ωB97M-V//ωB97X-D3(BJ) run on post-reaction complex of the ligand exchange TaI₅ + GeH₄ → TaHI₄ + GeH₃I in the gas phase, in the singlet electronic state (remark: not checked against measurements) finished: enthalpy change from the free reactants at 298 K = -7.4 kJ/mol
LDA run on wurtzite GaN co-doped with Zn (37.5% of cation sites) and Mo (12.5% of cation sites), fully relaxed, single Ga₂₄Zn₁₈Mo₆N₄₈ SQS (remark: not checked against measurements) finished: lattice parameter a = 3.197 Å, lattice constant c = 5.191 Å